HfPtS4 (P2/m, No. 10)
functional: PBE0@PBE
computed lowest direct band-gap energy E_dir: 2.501 eV